Computed values

We ran r2SCAN on HSE06 geometries on C_{O}-Mg_{Zr} in monoclinic ZrO₂ (charge -1, spin 1/2, on the O site with 3 Zr at a mean 2.09 Å, about C1 symmetry, nucleus: Zr with 6 O at 2.05 to 2.29 Å and 1 C at 2.61 Å, 2.61 Å from the atom with the most spin) (remark: this charge is never the stable one; the isotropic part lacks core polarization; in a test radical the isotropic part was over 25% off the all-electron value) and found that its Zr-91 spin-dipolar hyperfine constant A_dip (A∥ = A_iso + 2A_dip) is -8.97 MHz.
When Al_{Hf}-Al_{Hf} in ZrHfO₄ (Pc) (polar orthorhombic phase, Hf and Zr in alternate (001) planes, charge -1, spin 1/2, about C1 symmetry, nucleus: Zr with 7 O at 2.05 to 2.35 Å, 3.52 Å from the atom with the most spin) is calculated with PBEsol on HSE06 geometries (remark: this charge is never the stable one; the isotropic part lacks core polarization), the Zr-91 spin-dipolar hyperfine constant A_dip (A∥ = A_iso + 2A_dip) is -0.45 MHz.